Computed values

Au4Ag2Bi3 (space group C2/m), on the lattice of Au4Ag2In3
functional: DFT-PBEsol
mean distance to the closest neighbouring atom: 2.767 Å
d_avg (Bi site to first-shell neighbours): 2.985 Å